Computed values

an optimally tuned hybrid (PBE-based) run on SrBi2O6 (P63/mcm) finished: tuned SR EXX fraction = 20.4 %, spread Ω of the Wannier function used in the optimal tuning = 0.93 Å²
an optimally tuned hybrid (PBE-based) run on NaTl2O2F3 (R-3m) finished: tuned SR EXX fraction = 19.9 %, spread Ω of the Wannier function used in the optimal tuning = 1.04 Å²
an optimally tuned hybrid (PBE-based) run on LiBaSF (P4/nmm, #129) finished: tuned SR EXX fraction = 35.8 %, spread Ω of the Wannier function used in the optimal tuning = 2.52 Å²
an optimally tuned hybrid (PBE-based) run on Li6SrON2 (R3m, #160) finished: tuned SR EXX fraction = 22.8 %, spread Ω of the Wannier function used in the optimal tuning = 1.70 Å²
an optimally tuned hybrid (PBE-based) run on KTl2AlF6 (Fm-3m, #225) finished: tuned SR EXX fraction = 62.9 %, spread Ω of the Wannier function used in the optimal tuning = 1.96 Å²
an optimally tuned hybrid (PBE-based) run on CdS2O7 (P21, #4) finished: tuned SR EXX fraction = 36.4 %, spread Ω of the Wannier function used in the optimal tuning = 0.89 Å²
an optimally tuned hybrid (PBE-based) run on Mg2PoTe (I-42d, #122) finished: tuned SR EXX fraction = 45.1 %, spread Ω of the Wannier function used in the optimal tuning = 3.13 Å²
an optimally tuned hybrid (PBE-based) run on RhTeI (C2/m, #12) finished: tuned SR EXX fraction = 18.1 %, spread Ω of the Wannier function used in the optimal tuning = 3.49 Å²
an optimally tuned hybrid (PBE-based) run on Cs6AuSbTe (P-6, #174) finished: tuned SR EXX fraction = 21.9 %, spread Ω of the Wannier function used in the optimal tuning = 6.19 Å²
an optimally tuned hybrid (PBE-based) run on Ba3Bi2Si3O12 (P-3, #147) finished: tuned SR EXX fraction = 29.9 %, spread Ω of the Wannier function used in the optimal tuning = 1.13 Å²
an optimally tuned hybrid (PBE-based) run on LaCuS2 (P21/c, #14) finished: tuned SR EXX fraction = 27.8 %, spread Ω of the Wannier function used in the optimal tuning = 2.49 Å²
an optimally tuned hybrid (PBE-based) run on CaZn2N2 (P-3m1, #164) finished: tuned SR EXX fraction = 16.3 %, spread Ω of the Wannier function used in the optimal tuning = 2.66 Å²
an optimally tuned hybrid (PBE-based) run on SrCa2Bi2 (P-3m1, #164) finished: tuned SR EXX fraction = 35.1 %, spread Ω of the Wannier function used in the optimal tuning = 4.25 Å²
an optimally tuned hybrid (PBE-based) run on Sr2ZrTiO6 (Fm-3m) finished: tuned SR EXX fraction = 24.3 %, spread Ω of the Wannier function used in the optimal tuning = 1.21 Å²
an optimally tuned hybrid (PBE-based) run on AgGaP2Se6 (P-31c) finished: tuned SR EXX fraction = 30.4 %, spread Ω of the Wannier function used in the optimal tuning = 2.59 Å²
an optimally tuned hybrid (PBE-based) run on TlBi2O4I (P4/mmm) finished: tuned SR EXX fraction = 35.8 %, spread Ω of the Wannier function used in the optimal tuning = 2.83 Å²
an optimally tuned hybrid (PBE-based) run on LaBiO2Te (Cmcm) finished: tuned SR EXX fraction = 26.9 %, spread Ω of the Wannier function used in the optimal tuning = 3.83 Å²
an optimally tuned hybrid (PBE-based) run on NaInTe2 (I4/mcm, #140) finished: tuned SR EXX fraction = 31.2 %, spread Ω of the Wannier function used in the optimal tuning = 3.00 Å²
an optimally tuned hybrid (PBE-based) run on Na2Ba2B10O17(OH)2 (C2, #5) finished: tuned SR EXX fraction = 33.8 %, spread Ω of the Wannier function used in the optimal tuning = 0.85 Å²
an optimally tuned hybrid (PBE-based) run on BiHfO3Br (P4/nmm, #129) finished: tuned SR EXX fraction = 37.4 %, spread Ω of the Wannier function used in the optimal tuning = 2.38 Å²
an optimally tuned hybrid (PBE-based) run on ellisite (Tl3AsS3) finished: tuned SR EXX fraction = 19.2 %, spread Ω of the Wannier function used in the optimal tuning = 5.32 Å²
an optimally tuned hybrid (PBE-based) run on Sr2InTaO6 (I4/m, #87) finished: tuned SR EXX fraction = 24.9 %, spread Ω of the Wannier function used in the optimal tuning = 1.19 Å²
an optimally tuned hybrid (PBE-based) run on PbFCl-type SrIF finished: tuned SR EXX fraction = 48.2 %, spread Ω of the Wannier function used in the optimal tuning = 2.75 Å²
an optimally tuned hybrid (PBE-based) run on TlAgTe (Pnma) finished: tuned SR EXX fraction = 22.6 %, spread Ω of the Wannier function used in the optimal tuning = 4.38 Å²
an optimally tuned hybrid (PBE-based) run on K2PdS2 (Immm, #71) finished: tuned SR EXX fraction = 28.0 %, spread Ω of the Wannier function used in the optimal tuning = 2.13 Å²
an optimally tuned hybrid (PBE-based) run on K2ZnO2 (Ibam) finished: tuned SR EXX fraction = 25.9 %, spread Ω of the Wannier function used in the optimal tuning = 1.31 Å²
an optimally tuned hybrid (PBE-based) run on defect chalcopyrite HgGa2Se4 (I-4) finished: tuned SR EXX fraction = 28.3 %, spread Ω of the Wannier function used in the optimal tuning = 2.71 Å²
an optimally tuned hybrid (PBE-based) run on InTeF7 (P21, #4) finished: tuned SR EXX fraction = 40.4 %, spread Ω of the Wannier function used in the optimal tuning = 0.64 Å²
an optimally tuned hybrid (PBE-based) run on AuPS4 (C2/m) finished: tuned SR EXX fraction = 31.6 %, spread Ω of the Wannier function used in the optimal tuning = 1.79 Å²
an optimally tuned hybrid (PBE-based) run on SrAl2Te4 (I422, #97) finished: tuned SR EXX fraction = 36.6 %, spread Ω of the Wannier function used in the optimal tuning = 2.97 Å²
an optimally tuned hybrid (PBE-based) run on Rb2PH2 (Cm, #8) finished: tuned SR EXX fraction = 32.5 %, spread Ω of the Wannier function used in the optimal tuning = 3.75 Å²
an optimally tuned hybrid (PBE-based) run on CsBF4 (P63mc, #186) finished: tuned SR EXX fraction = 48.7 %, spread Ω of the Wannier function used in the optimal tuning = 1.49 Å²